DFT results

formula  space group  case  theory  remark  result
the gas-phase protolysis BCl3 + (CH3)2NNH2 → BCl2NHN(CH3)2 + HCl  -  -  CCSD(T)//ωB97X-D3(BJ)  the same calculation in ωB97M-V missed its lab check on activation energies  activation enthalpy ΔH‡ at 298 K for the singlet pathway from isolated reactants 13.3 kJ mol⁻¹
tantalum disilicide (TaSi2)  P6222  substitutional Pt impurity at the Ta site (PtTa), rich limits set by the pure elements or spontaneous vacancies, ignoring other compounds  PBEsol on r²SCAN geometries  not checked against measurements  solution energy of Pt under Ta-rich conditions, relative to bulk Pt 1.81 eV; solution energy of Pt under Si-rich conditions, relative to bulk Pt 0.06 eV
freestanding (111)-oriented ZrO2 thin film 3 cation layers thick, cut from the ferroelectric orthorhombic Pca2_1 phase  -  polar axis c, in-plane lattice relaxed, with areas as cut, bare, faces named by its polarization as cut  r²SCAN+rVV10  not checked against measurements; the film left that phase as it relaxed, and what it became depends on the search  average bond length in cation layer 1 from the positive polar surface 2.157 Å; average bond length in cation layer 2 from the positive polar surface 2.142 Å; average bond length in cation layer 3 from the positive polar surface 2.157 Å
hcp cobalt metal  P63/mmc  Cu-vacancy complex (CuCo–VCo), in the lowest form on its migration path  RPBE  a rival form or path lies close; this method missed its lab check  lowest eigenvalue of the elastic dipole tensor (positive for lattice expansion) -2.9 eV; intermediate principal elastic dipole component (sign convention: positive = expansive) -2.2 eV; largest principal value of the elastic dipole tensor (positive for lattice expansion) -1.9 eV
reaction H2* + F* → HF* + H* on Si/Ti-terminated C54-TiSi2(131) (axes a < b < c)  -  -  harmonic transition-state theory on RPBE//rev-vdW-DF2  -  log10(kf/s⁻¹) at 200 °C, per site at unit coverages -4.3; log10(kf/s⁻¹) at 300 °C, per site at unit coverages -1.5; log10(kf/s⁻¹) at 400 °C, per site at unit coverages 0.4; log10 of the reverse rate constant in s⁻¹ at 300 °C, per site at unit coverages 11.2
single Hf atom on freestanding 1H-WS2 monolayer with two adjacent S vacancies in the top S layer  -  -  HSE06+rVV10 on r²SCAN+rVV10 geometries  not checked against measurements; from below, a trap on the path costs more to leave  through-layer migration barrier for an atom landing on the upper face, relative to its landing site 4.69 eV; ΔE‡ for upward passage through the sheet, relative to the landing site on the lower face 0.81 eV
electron-impact cracking of GaH3(AsH3) gas to GaH2(AsH3)⁺ + H + 2e⁻  -  -  PBE0-D3(BJ)//ωB97X-D3(BJ)  not checked against measurements  thermodynamic threshold (T = 0 K) 9.28 eV
Hf0.5Zr0.5O2:Sr (3.12 cat%) in the monoclinic P21/c phase with compensating V_O on 1.56% of sites  -  clamped to the polar phase's (111) plane at -1% biaxial strain, in its own lowest orientation, one quasi-random Zr16Hf15SrO63 cell  HSE06 on r²SCAN+rVV10 geometries  not checked against measurements; the monoclinic phase is strongly distorted  calculated Eg (counting any defect levels) 5.4 eV
free pair of neutral scandium and niobium atoms  -  lowest electronic state found, relative to the separate atoms  scalar-relativistic MP2  not checked against measurements  interatomic potential at 0.4 Å 2843.6 eV; interatomic potential at 0.45 Å 2033.0 eV; interatomic potential at 0.5 Å 1497.7 eV; interatomic potential at 0.6 Å 860.7 eV; interatomic potential at 0.7 Å 516.8 eV; interatomic potential at 0.8 Å 307.9 eV
amorphous In-Zn mixed oxide with a molar In-to-Zn ratio of 2:1  -  O atom (bonded to 4 In at 2.09 to 2.23 Å), defect-free, quenched sample 2  r2SCAN  such values missed their lab check; a learned potential made the glass  nuclear quadrupole coupling constant C_Q of ¹⁷O 1.50 MHz; quadrupole asymmetry parameter η 0.45
a-InGaZnO4 (cooling rate 270 K/ps)  -  O atom (bonded to 1 In, 1 Ga and 1 Zn; 2.58 Å from the defect) at interstitial H (charge -1; as H on metal; nearest metals Zn at 1.6 Å, In at 1.8 Å, Zn at 3.0 Å, Ga at 3.2 Å and In at 3.3 Å)  LAK on r²SCAN geometries  such values missed their lab check; a learned potential made the glass; usually not the lowest form at this charge; includes a lasting rearrangement of the glass  nuclear quadrupole coupling constant C_Q of ¹⁷O 5.14 MHz
bare (111)-oriented copper surface  -  surface Cu atom (bonded to 9 Cu, and to C and W of the adsorbate; 0.1 Å above the adsorbate-free surface's top heavy atom; one of 2 alike) beside reacted W(CO)6 (split into C5O5W (on Cu) and CO (on Cu)), coverage 1.14 per nm²  PBEsol ΔSCF on r²SCAN+rVV10 geometries  its lab check passed, but had no case like this; other products may be lower  Cu 2p3/2 core-level binding energy relative to EF (calibrated against one experimental peak) 932.75 eV; copper 2p3/2 core-electron binding energy shift (ΔCEBE) from the same level in the substrate -0.06 eV